DFT results

Crystal & Space group & System & Theory & Result \\
\hline
Pb2SeTe & R-3m & (0001) biaxial strain, ε = +1% & GFN1-xTB (tight binding) & energy relative to the unstrained cell 1.418 meV/atom; mean in-plane stress, positive in tension 0.817 GPa \\
TiSi2O6 & C222 & -3% (001) biaxial strain, out-of-plane dimension fixed & PBE & energy relative to the unstrained cell 21.48 meV/atom; mean in-plane stress, positive in tension -7.036 GPa \\
strontium magnesium tungstate (Sr2MgWO6) & I4/m & (001) biaxial strain, ε = +2% & PBEsol & energy relative to the unstrained cell 6.810 meV/atom; mean in-plane stress, positive in tension 4.551 GPa \\
InAuBaAs2 & P3m1 & -1.5% uniaxial deformation along [0001] & MACE-MPA-0 (machine-learned potential) & energy relative to the unstrained cell 0.811 meV/atom; uniaxial stress, positive in tension -0.631 GPa \\
ZnCdS2 & Pm & (001) biaxial strain, ε = -0.75% & PET-OMat-S (machine-learned potential) & energy relative to the unstrained cell 0.901 meV/atom; mean in-plane stress, positive in tension -0.844 GPa \\
1T-titanium disulphide & - & (0001) biaxial strain, ε = +2% & LDA & energy relative to the unstrained cell 8.010 meV/atom; mean in-plane stress, positive in tension 3.593 GPa \\
1H-AlCaSi & - & +1.5% (0001) biaxial strain, out-of-plane dimension fixed & MACE-MPA-0 (machine-learned potential) & energy relative to the unstrained cell 5.934 meV/atom; mean in-plane stress, positive in tension 2.696 GPa \\
Al2AsSb & R3m & [0001]–[1-100] shear strain: +3.6% & PET-OMat-S (machine-learned potential) & energy relative to the unstrained cell 2.959 meV/atom; shear stress 0.979 GPa \\
Al2PAs & R3m & -2.4% biaxial strain in the (0001) plane & PBEsol & energy relative to the unstrained cell 14.10 meV/atom; mean in-plane stress, positive in tension -4.420 GPa \\
marcasite-type ruthenium diphosphide & - & +3% (100) biaxial strain, out-of-plane dimension fixed & CHGNet 0.3.0 (machine-learned potential) & energy relative to the unstrained cell 17.27 meV/atom; mean in-plane stress, positive in tension 6.221 GPa \\
Hf3Zr2C2N3 & Cm & +1.5% biaxial strain in the (100) plane & PET-OMAD-S (machine-learned potential) & energy relative to the unstrained cell 7.650 meV/atom; mean in-plane stress, positive in tension 6.758 GPa \\
Zn3CdO4 & Pm & (001) biaxial strain, ε = -3% & PBE & energy relative to the unstrained cell 11.30 meV/atom; mean in-plane stress, positive in tension -4.337 GPa \\
weberite-type TaY3O7 & C2221 & +3% (001) biaxial strain, out-of-plane dimension fixed & MACE-MPA-0 (machine-learned potential) & energy relative to the unstrained cell 20.28 meV/atom; mean in-plane stress, positive in tension 7.420 GPa \\
FeRuBi2O6 & R3 & (11-20) biaxial strain, ε = -1% & SevenNet-0 (machine-learned potential) & energy relative to the unstrained cell 0.746 meV/atom; mean in-plane stress, positive in tension -0.919 GPa \\
PbGeSSe & Pm & +2.4% biaxial strain in the (001) plane, other dimensions held & rev-vdW-DF2 & energy relative to the unstrained cell 7.917 meV/atom; mean in-plane stress, positive in tension 2.058 GPa \\
SnSi4C5 & I-4m2 & [110]–[001] shear strain: +3.38% & MACE-MPA-0+D3(BJ) (machine-learned potential) & energy relative to the unstrained cell 6.644 meV/atom; shear stress 5.572 GPa \\